First-principles data

Within r²SCAN, ZrAs2 in P4/nmm (wavelength: 633, thickness: 10) is found to have a chroma of 3, a flat-surface absorptance averaged over the solar spectrum of 45 %, a light transmittance τ_v of a layer of thickness 10 nm under daylight illumination of 20 %, a width of the spectral range with hyperbolic behavior of 0.26 eV and a ΔR between polarizations at 633 nm of 13 points. YbZr3Ag2 in P4/mmm was studied in GGA-PBE, where its formation energy per atom equals -0.12 eV atom⁻¹. Within r²SCAN, CaAgZn in Pnma is found to have a total magnetic moment per atom of 0.00 μB per atom. Within r²SCAN, Fe2IrGe in F-43m is found to have a formation energy per atom of -0.14 eV atom⁻¹. Within r²SCAN, ferroelectric lithium tantalate is found to have a high-frequency relative permittivity of 4.63, a lowest optical phonon frequency ω_opt(Γ) of 145 cm^-1 and a frequency of the highest optical mode at the Γ point (LO–TO splitting included) of 917 cm^-1. When LiTaO3 (R3c) is measured, the electronic permittivity is 4.73 (single crystal, at 500 nm, in the basal plane, square of index near 500 nm, not long-wavelength limit). cubic cesium antimonide was studied in r2SCAN+rVV10, where its CBM effective mass equals 0.50 m_0. Within r2SCAN+U, LiFeTi2O6 in R3 is found to have a density of 4.20 g/cc and a decomposition energy (negative if stable) of 25 meV atom⁻¹. K2MoS2 in R-3 was studied in GGA-PBEsol, where its formation energy per atom equals -0.66 eV atom⁻¹. TlPb2Ta3O10 in Cmcm was studied in r²SCAN, where its calculated smallest direct gap equals 1.85 eV. SrSnS2 in P4/mmm was studied in r²SCAN, where its formation energy per atom equals -1.43 eV atom⁻¹. GaAl3 in Pm-3m was studied in r²SCAN, where its total magnetic moment per atom equals 0.00 μB per atom. Ti2SiAsTe2 in P-4m2 was studied in rev-vdW-DF2, where its density equals 6.03 g/cc, its decomposition energy (negative if stable) equals 39 meV atom⁻¹ and its DOS at E_F equals 0.38 per eV per atom. Within r2SCAN+rVV10, Na2HgTiO4 in Amm2 is found to have a total magnetic moment per atom of 0.00 μB per atom. LiZn2ScO4 in R-3m was studied in a calculation of effective masses (r2SCAN on HSE06's structure, without spin-orbit coupling), where its direction-averaged hole mass equals 2.18 m_0, its electron effective mass for density of states calculations equals 0.39 m_0, its lightest principal electron mass equals 0.37 m_0, its electron effective mass in the heaviest direction equals 0.44 m_0, its energy separation to the next conduction band at the CBM equals 1.21 eV and its DOS effective mass m_d* for holes equals 3.99 m_0. Within r²SCAN, LaTh2 in Immm is found to have a formation energy per atom of 0.04 eV atom⁻¹. Within r2SCAN+rVV10, SrV2O6 (strontium metavanadate) in C2/m is found to have an ε(0) of 12.3.